Calculated properties

We ran PBE on Zr3Si3N8 in R3 (+1.6% uniaxial strain along [0001]) and found that its energy relative to the unstrained cell is 2.773 meV/atom and its uniaxial stress, positive in tension is 4.710 GPa.
When Cd2HgTe3 in I-4m2 (-1.6% biaxial strain in the (001) plane) is calculated with PBEsol, the energy relative to the unstrained cell is 2.413 meV/atom and the mean in-plane stress, positive in tension is -0.668 GPa.
When Si2C3 in I-4m2 (-1.2% uniaxial strain along [001]) is calculated with Tersoff (force field), the energy relative to the unstrained cell is 1.919 meV/atom and the uniaxial stress, positive in tension is -5.452 GPa.
We ran PBEsol on ScCu2InO4 in C2/m (-2.25% biaxial strain in the (001) plane, other dimensions held) (remark: doubtful) and found that its energy relative to the unstrained cell is 16.51 meV/atom.
We ran PBE on Sr2HfTiO6 in Amm2 (-3% uniaxial strain along [010], other dimensions held) and found that its energy relative to the unstrained cell is 10.67 meV/atom and its uniaxial stress, positive in tension is -8.419 GPa.
When tausonite (SrTiO3) (-1.6% biaxial strain in the (001) plane) is calculated with rigid-ion Morse (force field), the energy relative to the unstrained cell is 5.217 meV/atom and the mean in-plane stress, positive in tension is -4.444 GPa.
When wurtzite ZnO in P63mc (+3% biaxial strain in the (11-20) plane, other dimensions held) is calculated with PET-OMAD-S (machine-learned potential), the energy relative to the unstrained cell is 19.57 meV/atom and the mean in-plane stress, positive in tension is 8.391 GPa.
We ran PET-OMAD-S (machine-learned potential) on Hf2GeSiO8 in I-4m2 (+3% shear strain between [110] and [001]) and found that its energy relative to the unstrained cell is 2.988 meV/atom and its shear stress is 2.860 GPa.